Computed values

Calculations on the aqueous equilibrium [Bi(C2H8NO)(OH)(H2O)5]³⁺ ⇌ [Bi(C2H7NO)(OH)(H2O)3]²⁺ + 2 H2O + H⁺ (ligand, in any protonation state: ethanolamine) with LC-ωPBE-D3(BJ)/SMD//B3LYP-D4 with no outer waters and a literature proton hydration energy (remark: the same calculation in ωB97M-V/SMD missed its lab check; the method's mean absolute error on like measurements is 4.1 log units) yield a pKa at 25 °C of -3.1.

Calculations on the reaction [TeO(C₆H₄O₂)(OH)₃]⁻(aq) ⇌ [TeO₂(C₆H₄O₂)(OH)₂]²⁻(aq) + H⁺(aq) (ligand, in any protonation state: catecholate) with ωB97M-V/SMD//B3LYP-D4 with 12 explicit outer waters plus a DLPNO-CCSD(T) correction found without them (remark: the same calculation in ωB97M-V/SMD missed its lab check; the method's mean absolute error on like measurements is 1.9 log units) yield a pKa at 25 °C of 9.7.

Calculations on [Cr(C₆H₄O₂)(H₂O)₄]⁺(aq) = [Cr(C₆H₄O₂)(OH)(H₂O)₃](aq) + H⁺(aq) (ligand, in any protonation state: catecholate) with PBE0-D3(BJ)/SMD//B3LYP-D4 with no outer waters and a literature proton hydration energy (remark: the same calculation in ωB97M-V/SMD missed its lab check; the method's mean absolute error on like measurements is 4.1 log units) yield a pKa at 25 °C of 5.9.

With ωB97M-V/C-PCM//B3LYP-D4 with no outer waters and a literature proton hydration energy, we obtain for the solution-phase equilibrium [Sr(C₂H₃O₂)(H₂O)₈]⁺ ⇄ [Sr(C₂H₃O₂)(OH)(H₂O)₆] + H⁺ + H₂O (solvent: water) (ligand, in any protonation state: acetate) (remark: the same calculation in ωB97M-V/SMD missed its lab check) a pKa at 25 °C of 15.5.

With r2SCAN-D4/SMD//B3LYP-D4 with 12 explicit outer waters, we obtain for the acid dissociation [WO₂(C₂HO₄)(C₂H₂O₄)(OH)(H₂O)] ⇌ [WO₂(C₂HO₄)(C₂O₄)(H₂O)]⁻ + H₂O + H⁺ in aqueous solution (ligand, in any protonation state: oxalate) (remark: the same calculation in ωB97M-V/SMD missed its lab check; the method's mean absolute error on like measurements is 2.6 log units; a species may have a lower form) a pKa at 25 °C of -5.6.

Calculations on [Ru(HSO₄)(H₂O)₅]⁺(aq) = [Ru(SO₄)(H₂O)₅](aq) + H⁺(aq) (ligand, in any protonation state: sulfate) with PBE0-D3(BJ)/SMD//B3LYP-D4 with no outer waters and a literature proton hydration energy (remark: the same calculation in ωB97M-V/SMD missed its lab check; the method's mean absolute error on like measurements is 4.1 log units; a structure keeps a stray imaginary mode) yield a pKa at 25 °C of -2.2.

With r2SCAN-D4/SMD//B3LYP-D4 with no outer waters and a literature proton hydration energy, we obtain for the aqueous equilibrium [Sc(C6H4O2)(H2O)4]⁺ ⇌ [Sc(C6H4O2)(OH)(H2O)3] + H⁺ (ligand, in any protonation state: catecholate) (remark: the same calculation in ωB97M-V/SMD missed its lab check; the method's mean absolute error on like measurements is 4.0 log units) a pKa at 25 °C of 5.4.

Calculations on the reaction [Hf(C₄H₄O₆)(H₂O)₆]²⁺ ⇌ [Hf(C₄H₃O₆)(H₂O)₅]⁺ + H₂O + H⁺ in aqueous solution (ligand, in any protonation state: L-tartrate) with PBE0-D3(BJ)/SMD//B3LYP-D4 with 12 explicit outer waters (remark: the same calculation in ωB97M-V/SMD missed its lab check; the method's mean absolute error on like measurements is 2.2 log units) yield a pKa at 25 °C of -3.5.

With ωB97M-V/SMD//B3LYP-D4 with 12 explicit outer waters plus a DLPNO-CCSD(T) correction found without them, we obtain for the solution-phase equilibrium [Sn(C₂HO₄)(H₂O)₃]⁺ ⇄ [Sn(C₂O₄)(H₂O)₂] + H⁺ + H₂O (solvent: water) (ligand, in any protonation state: oxalate) (remark: the same calculation in ωB97M-V/SMD missed its lab check; the method's mean absolute error on like measurements is 1.9 log units) a pKa at 25 °C of -2.6.

Calculations on the reaction [TeO(HO₂)₂(OH)₃]⁻(aq) ⇌ [TeO₂(HO₂)₂(OH)₂]²⁻(aq) + H⁺(aq) (ligand, in any protonation state: peroxide) with PBE0-D3(BJ)/SMD//B3LYP-D4 with no outer waters and a literature proton hydration energy (remark: the same calculation in ωB97M-V/SMD missed its lab check; the method's mean absolute error on like measurements is 4.1 log units) yield a pKa at 25 °C of 11.8.

With ωB97M-V/SMD//B3LYP-D4 with no outer waters and a literature proton hydration energy, we obtain for the solution-phase equilibrium [Ag(C₂H₈N₂)(H₂O)₂]⁺ ⇄ [Ag(C₂H₈N₂)(OH)] + H⁺ + H₂O (solvent: water) (ligand, in any protonation state: ethylenediamine) (remark: this method missed its lab check; the method's mean absolute error on like measurements is 4.1 log units) a pKa at 25 °C of 11.6 and a standard Gibbs energy of reaction at 25 °C of 66.1 kJ/mol.

Calculations on the reaction [Bi(NH₂OH)(H₂O)₇]³⁺ ⇌ [Bi(NH₂OH)(OH)(H₂O)₆]²⁺ + H⁺ in aqueous solution (ligand, in any protonation state: hydroxylamine) with r2SCAN-D4/SMD//B3LYP-D4 with no outer waters and a literature proton hydration energy (remark: the same calculation in ωB97M-V/SMD missed its lab check; the method's mean absolute error on like measurements is 4.0 log units) yield a pKa at 25 °C of 1.3.

Calculations on the aqueous equilibrium [Cr(C3H2O4)(H2O)4]⁺ ⇌ [Cr(C3H2O4)(OH)(H2O)3] + H⁺ (ligand, in any protonation state: malonate) with ωB97M-V/SMD//B3LYP-D4 with no outer waters and a literature proton hydration energy (remark: this method missed its lab check; the method's mean absolute error on like measurements is 4.1 log units) yield a pKa at 25 °C of 0.5 and a standard Gibbs energy of reaction at 25 °C of 2.8 kJ/mol.

Calculations on the reaction [TiO(C₂H₃O₂)₂(H₂O)₂](aq) ⇌ [Ti(C₂H₃O₂)₂(OH)₃]⁻(aq) + H⁺(aq) (ligand, in any protonation state: acetate) with ωB97M-V/SMD//B3LYP-D4 with 12 explicit outer waters (remark: this method missed its lab check; the method's mean absolute error on like measurements is 1.6 log units) yield a pKa at 25 °C of 5.2 and a standard Gibbs energy of reaction at 25 °C of 29.6 kJ/mol.

With r2SCAN-D4/SMD//B3LYP-D4 with 12 explicit outer waters, we obtain for the reaction [Au(SO₄)(H₂O)]⁻(aq) ⇌ [Au(SO₄)(OH)]²⁻(aq) + H⁺(aq) (ligand, in any protonation state: sulfate) (remark: the same calculation in ωB97M-V/SMD missed its lab check; the method's mean absolute error on like measurements is 2.6 log units) a pKa at 25 °C of 8.0.

With PBE0-D3(BJ)/SMD//B3LYP-D4 with no outer waters and a literature proton hydration energy, we obtain for [Mn(HSO₄)(H₂O)₅]⁺(aq) = [Mn(SO₄)(H₂O)₅](aq) + H⁺(aq) (ligand, in any protonation state: sulfate) (remark: the same calculation in ωB97M-V/SMD missed its lab check; the method's mean absolute error on like measurements is 4.1 log units) a pKa at 25 °C of -0.4.

Calculations on the acid dissociation [Hg(C₂H₇NO)(H₂O)₃]²⁺ ⇌ [Hg(C₂H₇NO)(OH)]⁺ + 2 H₂O + H⁺ in water (ligand, in any protonation state: ethanolamine) with ωB97M-V/SMD//B3LYP-D4 with 12 explicit outer waters (remark: this method missed its lab check; the method's mean absolute error on like measurements is 1.6 log units) yield a pKa at 25 °C of 3.5 and a standard Gibbs energy of reaction at 25 °C of 19.9 kJ/mol.